HfN2Ti2(010) (space group #71), 4.1-Å-thick slab | hybrid DFT (HSE06) | calculated band gap 0.00 eV
Sc5Se4 (space group #87), neutral vacancy on the scandium sublattice (VSc) (5-fold site), cell size N_atoms = 27 | hybrid DFT (HSE06) | DOS within ~0.4 eV of E_F 0.623 states/eV per atom
CoMn(10-10) (space group #164), 6.3-Å-thick slab | MEAM (force field) | surface energy 1.63 J/m2
A15 Nb3Al (space group Pm-3n), Re substituting for Nb, 1 in 24 | DFT (r2SCAN) | lattice parameter a 5.167 Å | average bond length at the dopant site (14 nearest neighbors) 2.963 Å | per-atom volume change ΔV/V_0 -0.897 %
chalcopyrite As2CdGe, scandium incorporated on the cadmium sublattice (ScCd), 1 in every 10 substituted | DFT (r2SCAN) | substitution energy -0.70 eV
Ca4IrO6 (space group R-3c), Nb substituting for Ir, 1 in 4 | rev-vdW-DF2 (remark: doubtful: it includes the strain energy of another functional's geometry) | substitution energy -5.95 eV
Hf2TaSe6, neutral Hf vacancy in a sheet, 27-atom cell | DFT (LDA) (remark: doubtful) | WF 5.88 eV
MoSe6TaW (space group #8), neutral molybdenum-on-selenium antisite (MoSe) (site 3 of 6), cell size N_atoms = 27 | optPBE-vdW | DOS within ~0.4 eV of E_F 0.325 states/eV per atom